mTASK predicts that OsSbP (space group No. 31) has an electron effective mass m* of 0.59 mₑ.
optB88-vdW predicts that Li2Al2SeS3 (space group No. 38) (P1-ordered, unlike-pair fraction 50%) has an electron effective mass m* of 0.30 mₑ.
MS2 predicts that GeH2Br2 (space group C2/m) has an electron effective mass m* of 0.43 mₑ.
r2SCAN gives silver indium telluride (space group No. 4) an electron effective mass m* of 0.05 mₑ.
r2SCAN predicts that Lu6TeO12 (space group R-3) has an electron effective mass m* of 0.65 mₑ.
PBEsol predicts that Cd2GeSiN4 (space group I-42m) (+3% biaxial strain in the (001) plane, other dimensions held) (remark: doubtful: the gap is so narrow that the bands may be inverted) has an electron effective mass m* of 0.09 mₑ.
PBEsol predicts that Rb2I3BrF2 (space group No. 63) (Amm2-ordered, unlike-pair fraction 50%) has an electron effective mass m* of 0.35 mₑ.
HSE06+D3 predicts that C4H4Cl2 (space group P-1) (at 1.5 GPa) has an electron effective mass m* of 1.02 mₑ.
LDA gives Pb5Sn2Te7 (space group No. 71) (remark: doubtful) an electron effective mass m* of 0.12 mₑ.
r2SCAN+D3(BJ) gives C4Cl4S3 (space group No. 2) (under 2 GPa) an electron effective mass m* of 1.60 mₑ.
PBEsol gives NaCu3ZrSe2S2 (space group No. 35) an electron effective mass m* of 0.29 mₑ.
HSE12s gives C15H7Cl2N4O2 (space group No. 14) (under 2 GPa) an electron effective mass m* of 0.70 mₑ.